DFT results

Formula, Symmetry, System, Theory, Remark, Result
face-centered cubic Au, -, "vacancy–Mo complex (V_Au–Mo_Au), in the lowest form on its migration path", GGA-PBEsol, -, local moment on the solute 1.6 μB; change in the total moment from the defect 2.6 μB
chlorine-terminated m-HfO2(-111) with a Cl surface density of 9.2 nm⁻², -, "ligand transfer Cl* + Hdmae → dmae* + HCl (dmae = 2-dimethylaminoethoxide), which hands dmae to a top Hf atom (originally bonded to 4 O and 3 Cl), 1.31 nm² cell", r2SCAN+rVV10, includes the strain of a crowded layer, zero-point correction to the activation barrier (from the adsorbed state) -0.16 eV; zero-point correction to the transition-state energy (relative to the separated reactants) -0.09 eV; zero-point correction to the adsorption energy before reaction 0.07 eV
"GaAs(100)-(2×2), ending in As dimers with one H each", -, "etch step *Ga + *AsH + HF(g) + HF(g) → *Ga-F + *AsH-H + HF(g) (HF splitting its H-F bond over Ga and AsH, with a second HF as the proton's relay), 1.28 nm² cell", r2SCAN+rVV10, -, zero-point correction to the activation barrier (from the adsorbed state) -0.11 eV; zero-point correction to the transition-state energy (relative to the separated reactants) 0.01 eV; zero-point correction to the co-adsorption energy of both molecules before reaction 0.12 eV; zero-point correction to the reaction energy (from the separated reactants to the separated products) -0.02 eV
intermediate in the aqueous cleavage of the Si-N bond of Si(OSiH3)3-NHSiH3 (a cluster model of silicon oxynitride) by H3PO4 with H3O⁺, -, "3 further explicit waters, etchant at 1 mol/L, its parts already together, associative path; at this point: adduct", ωB97M-V/SMD//B3LYP-D4, -, Si-N Wiberg bond order (bond to the leaving group) 0.41; intrinsic atomic orbital charge on the central Si 1.85 e; intrinsic atomic orbital charge on the leaving N -0.93 e
arsenic vacancy (V_As) close to the interface of indium-terminated InAs(001) with Al2O3, -, "2.0 Å into the InAs from interface 1, the upper cation-terminated (001) face of InAs against Al2O3, at a site bonded to 4 In", HSE, one site in one model; one charge is only metastable; includes a wider rearrangement of the stack; not converged with the cell's size; this method missed its lab check, transition level above valence band of InAs (-2/-3) 1.13 eV; transition level below conduction band of InAs (-2/-3) -0.88 eV; transition level above valence band of amorphous Al2O3 (-2/-3) 3.47 eV; transition level below conduction band of amorphous Al2O3 (-2/-3) 1.96 eV
α-Al2O3, "R-3c, #167", "vacancy–Y complex (V_O–Y_Al), net spin 0 μB at charge +2 and 1 μB at charge +1, in a metastable form at charge +2", HSE, such values missed their lab check, emission width at 0 K (electron capture at charge +2) 0.73 eV; emission width at 0 K (hole capture at charge +1) 0.73 eV
isolated Co adatom at a close-packed step edge of Mo(110), -, -, r2SCAN+rVV10, this method missed its lab check on barriers; the search for paths was incomplete; a saddle lies slightly off the traced path; functionals disagree on its spin; the slab's magnetism may be an artefact, "hopping barrier on the upper terrace 0.408 eV; hopping barrier along the step's foot 0.414 eV; barrier for descending the step by a hop, from its upper edge 0.849 eV; Ehrlich-Schwoebel barrier by a hop (descent saddle less terrace saddle) 0.675 eV; barrier for descending the step by exchange, from its upper edge 0.913 eV; Ehrlich-Schwoebel barrier by exchange (descent saddle less terrace saddle) 0.739 eV"
reaction Si3H8* → SiH3SiH2SiH2* + H* on Si-terminated PtSi(011) (axes b < a < c) precovered with 3.8 CH3 per nm², -, 1.58 nm² cell, rev-vdW-DF2, this method missed its lab check on clean surfaces' barriers; any barrier to entering the layer is left out, energy of the transition state relative to the gas-phase reactant -0.14 eV
Mo3Al, Pm-3n, "Ag migration by the vacancy mechanism, on Mo's site, paired with a vacancy of Mo", PBEsol on r2SCAN geometries, the same calculation in r2SCAN missed its lab check; an upper bound, activation energy of diffusion at a fixed vacancy concentration 2.34 eV
polar orthorhombic (Pca21) HfO2 with Gd on 6.25% of the cation sites and compensating vacancies on 1.56% of the O sites, -, "(111) film at +1% biaxial strain, one quasi-random Hf30Gd2O63 cell, uniform polarization reversal with oxygen crossing the cation planes, through Pbcm", r2SCAN+rVV10, not checked against measurements, "switching barrier 165.6 meV per formula unit; energy of the reversed state relative to the start, with the dopants left in place 1.1 meV per formula unit; spontaneous polarization (half the charge switched along c) 68.2 μC/cm²; spontaneous polarization (normal to the film) 39.2 μC/cm²"
"graphene (free-standing) with a divacancy whose 4 rim atoms are N instead of C, plus one F atom", -, -, rev-vdW-DF2 on r2SCAN+rVV10 geometries, "r2SCAN+rVV10 missed the one such barrier measured; the atom probably desorbs more easily than it passes; partly strain, at r2SCAN+rVV10's lattice constant", barrier to pass through the sheet from where it lands 2.07 eV
a single Zn adatom at a B step (with a triangular microfacet) of Zn(0001), -, -, transition-state theory on RPBE with r2SCAN+rVV10's prefactor, "the same calculation in r2SCAN+rVV10 missed its lab check on barriers; the prefactor is assumed, and may be tenfold off; only a scale, as the barrier is under 3 kT", rate per path of descending the step by exchange (400 °C) 3.8e+10 s⁻¹
gas-phase complex formed between Al(CH3)2Cl and (CH3)2NNH2 before protolysis releases CH4 and leaves Al(CH3N(CH3)NH)(CH3)Cl, -, singlet, ωB97X-D3(BJ), -, H-C distance (bond that the reaction forms) 2.91 Å; H-C Mayer bond order (bond that the reaction forms) 0.00
reaction 1/4 [CuCl]4(g) + SiH(CH3)3(g) → Cu(s) + SiCl(CH3)3(g) + 1/2 H2(g), -, -, ωB97M-V with measured sublimation enthalpies, this method missed its lab check, reaction enthalpy at 298 K -1.03 eV
amorphous In-Zn-O with In:Zn = 5:1, -, "In atom (bonded to 5 O; 2.98 Å from the defect) at an O vacancy holding two H (charge 0; as two H on metals; the missing O was bonded to 2 In and 1 Zn; nearest metals Zn at 1.9 Å, In at 2.2 Å, In at 2.4 Å, Zn at 3.2 Å and In at 3.4 Å)", HSE06 on r2SCAN geometries, "such values missed their lab check, which had only other elements; a learned potential made the glass; the structure isn't a minimum in HSE06", quadrupole coupling C_Q of ¹¹⁵In 280 MHz
Ir, "Fm-3m, #225", "cleavage fracture on a (111) plane decorated with Ca_Ir substitutional defects, 3.91 Ca per nm² or 1 per 4 primitive cells of the plane, neutral cell, cut between atomic planes 2.22 Å apart", RPBE on rescaled r2SCAN geometries, not checked against measurements, "change in the rigid work of separation per Ca atom (from the pure crystal's) -0.56 eV; peak traction (in rigid separation, estimated at r2SCAN's peak opening) 32.0 GPa; relative change in the peak traction (from the pure crystal's, estimated at r2SCAN's peak opening) -14.4 %"
gaseous Ti(CH2)Cl3, -, -, ωB97X-D3(BJ), -, dipole moment 2.14 D
rutile GeO2, P42/mnm, "Mo on Ge's site, charge +1, spin 1/2, about D2h symmetry, nucleus: O with 2 Ge at 1.91 to 1.92 Å and 1 Mo at 1.92 Å, 1.92 Å from the atom with the most spin, mean of 2 alike", r2SCAN on HSE06 geometries, -, quadrupole coupling eQVzz/h of ¹⁷O 4.49 MHz; net spin on the atom (in its Voronoi cell) -0.007 electrons
unsupported 6-cation-layer (111) slab cleaved from ferroelectric o-Hf0.5Zr0.5O2 (Pca21), -, "polar axis c, Hf and Zr in alternate planes, with 1 × (OH⁻ added on the positive face and H⁺ added on the negative face), doped with 1 Sr for Hf and 1 O vacancy per 45 Å² cell, dopants in the middle layers", LDA on r2SCAN+rVV10 geometries, not checked against measurements; the doped film is only metastable; includes a rearrangement of a face; sensitive to the arrangement of H; its sign can depend on which middle layer the dopants took, change on doping in the vacuum-level step (polarization's positive face minus polarization's negative face) 0.99 eV
H3PO4-mediated Si–O bond scission in the SiO2 model cluster Si(OH)3-OSi(OH)3 in water, -, "no further explicit waters, etchant at 1 mol/L, associative path", ωB97M-V/SMD//B3LYP-D4, this method missed its lab check; the vibrations don't confirm a saddle, electronic energy of the second transition state relative to the separated reactants (Si-O breaks) 4.7 kJ/mol
2H-WS2, P63/mmc, C on W's site, HSE, this charge state isn't settled, "distance from the C atom to its nearest neighbour, S (charge -4) 1.74 Å; displacement of the C atom from the lattice site (charge -4) 1.20 Å"
beta-Ga2O3, C2/m, "Ti on Ga's site next to Zn on Ga's site, charge 0, on the Ga site with 6 O at 1.94 to 2.07 Å, atom: Ti with 6 O at 1.82 to 2.15 Å, part of the defect", PBEsol ΔSCF on r2SCAN geometries, "such values missed their lab check, which had only other elements; less sure, as charge may have moved towards the hole", core-level Ti 2p binding-energy shift (relative to Ti on Ga's site at charge +1) -0.57 eV
ferroelectric t-BaTiO3(001) (P4mm) between (001)-oriented platinum plates with no voltage across them, -, "17 cation planes thick, ending in BaO, at -3% biaxial strain, fcc Pt strained to fit the film, abrupt single-domain model", r2SCAN+rVV10, not checked against measurements, out-of-plane polarization in the film's middle as a share of the bulk's 104 %
"amorphous mixed oxide of indium, gallium and zinc in the atomic proportions 3:2:1", -, "O atom (bonded to 1 In, 1 Ga and 1 Zn; 3.52 Å from the defect) at an O vacancy (charge +2; the missing O was bonded to 1 In, 2 Ga and 1 Zn; nearest metals In at 2.3 Å, Zn at 2.4 Å, Ga at 2.6 Å, Ga at 2.7 Å and Ga at 3.1 Å)", r²SCAN, "not checked against measurements; a learned potential made the glass; without the cell's charged background, about 0.2 eV higher per unit of positive charge; with the core hole its sign may differ", initial-state O 1s binding-energy shift (relative to its element's mean in the defect-free film) -0.30 eV; initial-state O 1s binding-energy shift (relative to the same atom without the defect) -0.13 eV